DFT results

| Crystal | Space group | Functional | Vzz(Pt) [×10²¹ V/m²] | η of the EFG at Pt |
|---|---|---|---|---|
| Mg5PtAu4 | P4/mmm | DFT (r2SCAN) | 2.78 | 0.00 |